Simulation summary

Compound  Functional  Remark  Result
a-(Al$_2$O$_3$)$_{0.83}$(Ta$_2$O$_5$)$_{0.17}$  r²SCAN+rVV10  a learned potential made the glass  density (d) 4.466 g/cm^3; E 160 GPa; mean cation coordination number 4.89; average bond length 1.849 Å; formation energy E$_f$ -3.18 eV/atom
a-Al$_{0.79}$Si$_{0.13}$Hf$_{0.08}$O$_{1.051}$N$_{0.369}$  r²SCAN+rVV10  a learned potential made the glass  density (d) 3.768 g/cm^3; E 164 GPa; mean cation coordination number 4.46; average bond length 1.844 Å; formation energy E$_f$ -2.68 eV/atom
amorphous Hf71Ta29 oxide  r²SCAN+rVV10  a learned potential made the glass  density (d) 9.100 g/cm^3; E 142 GPa; mean cation coordination number 6.39; average bond length 2.074 Å; formation energy E$_f$ -3.51 eV/atom
a-Si$_{29}$Se$_{71}$  r²SCAN+rVV10  a learned potential made the glass  density (d) 3.391 g/cm^3; E 12.6 GPa; average coordination number 2.59; average bond length 2.299 Å; formation energy E$_f$ -0.346 eV/atom
a-Mg$_{0.5}$Si$_{0.5}$O$_{1.245}$N$_{0.17}$  a learned potential  -  mass per unit volume 2.718 g/cm^3; atomic density (N) 81.53 atoms/nm³; mean cation coordination number 4.398
a-(SnO$_2$)$_{0.598}$(SiO$_2$)$_{0.227}$(HfO$_2$)$_{0.144}$(In$_2$O$_3$)$_{0.031}$  r²SCAN+rVV10  a learned potential made the glass  density (d) 6.002 g/cm^3; E 108 GPa; mean cation coordination number 5.53; average bond length 2.011 Å; formation energy E$_f$ -2.26 eV/atom
a-Ge$_{28}$Sb$_{40}$Te$_{17}$S$_{15}$  r²SCAN+rVV10  a learned potential made the glass  density (d) 5.341 g/cm^3; E 29.9 GPa; average coordination number 3.06; average bond length 2.676 Å; formation energy E$_f$ 0.0341 eV/atom
a-Ge$_{18}$Sb$_{26}$Se$_{56}$  r²SCAN+rVV10  a learned potential made the glass  density (d) 4.935 g/cm^3; E 20.5 GPa; average coordination number 2.67; average bond length 2.551 Å; formation energy E$_f$ -0.166 eV/atom
a-Zr$_{0.54}$Hf$_{0.38}$Ba$_{0.08}$O$_{0.768}$N$_{0.768}$  r²SCAN+rVV10  a learned potential made the glass  density (d) 7.192 g/cm^3; E 140 GPa; mean cation coordination number 6.03; average bond length 2.224 Å; formation energy E$_f$ -2.62 eV/atom
amorphous Sn63In24Ga13 oxide  r²SCAN+rVV10  a learned potential made the glass  density (d) 6.446 g/cm^3; E 125 GPa; mean cation coordination number 5.61; average bond length 2.067 Å; formation energy E$_f$ -1.78 eV/atom
a-(SiO$_2$)$_{0.883}$(Li$_2$O)$_{0.117}$  r²SCAN+rVV10  a learned potential made the glass  density (d) 2.285 g/cm^3; E 63.3 GPa; mean cation coordination number 3.92; average bond length 1.689 Å; formation energy E$_f$ -2.90 eV/atom
a-Si$_{0.66}$Al$_{0.22}$Y$_{0.12}$O$_{0.663}$N$_{0.778}$  r²SCAN+rVV10  a learned potential made the glass  density (d) 3.317 g/cm^3; E 177 GPa; mean cation coordination number 4.39; average bond length 1.860 Å; formation energy E$_f$ -2.06 eV/atom
amorphous Hf53Al47 oxide  r²SCAN+rVV10  a learned potential made the glass  density (d) 7.025 g/cm^3; E 153 GPa; mean cation coordination number 5.59; average bond length 1.990 Å; formation energy E$_f$ -3.50 eV/atom
a-(HfO$_2$)$_{0.66}$(MgO)$_{0.309}$(La$_2$O$_3$)$_{0.031}$  r²SCAN+rVV10  a learned potential made the glass  density (d) 7.781 g/cm^3; E 134 GPa; mean cation coordination number 5.86; average bond length 2.112 Å; formation energy E$_f$ -3.54 eV/atom
a-Ge$_{25}$Te$_{14}$Se$_{47}$S$_{14}$  r²SCAN+rVV10  a learned potential made the glass  density (d) 4.129 g/cm^3; E 15.3 GPa; average coordination number 2.51; average bond length 2.393 Å; formation energy E$_f$ -0.149 eV/atom
Ti$_{68}$W$_6$Si$_{26}$ amorphous alloy  r2SCAN  a learned potential made the glass  density (d) 5.273 g/cm^3; average coordination number 12.1; average bond length 2.840 Å; formation energy E$_f$ -0.348 eV/atom
amorphous Zr58Ta25Nb17 oxide  r²SCAN+rVV10  a learned potential made the glass  density (d) 5.989 g/cm^3; E 116 GPa; mean cation coordination number 6.25; average bond length 2.074 Å; formation energy E$_f$ -3.34 eV/atom
a-Ge$_{14}$As$_{31}$Se$_{43}$S$_{12}$  r²SCAN+rVV10  a learned potential made the glass  density (d) 4.088 g/cm^3; E 17.4 GPa; average coordination number 2.58; average bond length 2.391 Å; formation energy E$_f$ -0.103 eV/atom
Zr$_{57}$Cu$_{43}$ amorphous alloy  r2SCAN  a learned potential made the glass  density (d) 7.221 g/cm^3; average coordination number 12.1; average bond length 2.954 Å; formation energy E$_f$ -0.0295 eV/atom
a-Ga$_{12}$Ge$_{25}$Te$_{42}$Se$_{21}$  r²SCAN+rVV10  a learned potential made the glass  density (d) 5.146 g/cm^3; E 24.5 GPa; average coordination number 2.86; average bond length 2.589 Å; formation energy E$_f$ -0.138 eV/atom
a-Ge$_{41}$Te$_{27}$Se$_{32}$  r²SCAN+rVV10  a learned potential made the glass  density (d) 4.993 g/cm^3; E 25.2 GPa; average coordination number 2.78; average bond length 2.533 Å; formation energy E$_f$ -0.0704 eV/atom
W$_{78}$Si$_{22}$ amorphous alloy  r2SCAN  a learned potential made the glass  density (d) 16.00 g/cm^3; average coordination number 12.5; average bond length 2.817 Å; formation energy E$_f$ 0.213 eV/atom
a-Co$_{58}$Si$_{14}$B$_{28}$  r2SCAN  a learned potential made the glass  density (d) 7.375 g/cm^3; average coordination number 11.5; average bond length 2.340 Å; formation energy E$_f$ -0.106 eV/atom
a-(SnO$_2$)$_{0.75}$(Ga$_2$O$_3$)$_{0.175}$(In$_2$O$_3$)$_{0.075}$  r²SCAN+rVV10  a learned potential made the glass  density (d) 6.389 g/cm^3; E 129 GPa; mean cation coordination number 5.55; average bond length 2.038 Å; formation energy E$_f$ -1.82 eV/atom
a-(TiO$_2$)$_{0.384}$(Nb$_2$O$_5$)$_{0.172}$(Ga$_2$O$_3$)$_{0.152}$(PbO)$_{0.291}$  r²SCAN+rVV10  a learned potential made the glass  density (d) 5.437 g/cm^3; E 67.4 GPa; mean cation coordination number 5.35; average bond length 2.087 Å; formation energy E$_f$ -2.58 eV/atom
a-Ge$_{38}$S$_{62}$  r²SCAN+rVV10  a learned potential made the glass  density (d) 3.001 g/cm^3; E 22.5 GPa; average coordination number 2.73; average bond length 2.255 Å; formation energy E$_f$ -0.266 eV/atom
a-(HfO$_2$)$_{0.84}$(Al$_2$O$_3$)$_{0.064}$(SrO)$_{0.096}$  r²SCAN+rVV10  a learned potential made the glass  density (d) 8.388 g/cm^3; E 132 GPa; mean cation coordination number 6.25; average bond length 2.140 Å; formation energy E$_f$ -3.65 eV/atom
a-As$_{47}$S$_{53}$  r²SCAN+rVV10  a learned potential made the glass  density (d) 3.326 g/cm^3; E 14.9 GPa; average coordination number 2.47; average bond length 2.315 Å; formation energy E$_f$ -0.0474 eV/atom
a-(La$_2$O$_3$)$_{0.429}$(SiO$_2$)$_{0.471}$(TeO$_2$)$_{0.1}$  r²SCAN+rVV10  a learned potential made the glass  density (d) 5.165 g/cm^3; E 73.6 GPa; mean cation coordination number 5.84; average bond length 2.286 Å; formation energy E$_f$ -3.35 eV/atom
a-(In$_2$O$_3$)$_{0.37}$(Ga$_2$O$_3$)$_{0.311}$(SnO$_2$)$_{0.319}$  r²SCAN+rVV10  a learned potential made the glass  density (d) 6.284 g/cm^3; E 111 GPa; mean cation coordination number 5.28; average bond length 2.054 Å; formation energy E$_f$ -1.85 eV/atom
a-Hf$_{0.85}$Si$_{0.15}$O$_{0.959}$N$_{0.694}$  r²SCAN+rVV10  a learned potential made the glass  density (d) 8.956 g/cm^3; E 152 GPa; mean cation coordination number 5.68; average bond length 2.085 Å; formation energy E$_f$ -2.72 eV/atom
amorphous Ge28As23Se49  r²SCAN+rVV10  a learned potential made the glass  density (d) 4.464 g/cm^3; E 20.6 GPa; average coordination number 2.78; average bond length 2.423 Å; formation energy E$_f$ -0.111 eV/atom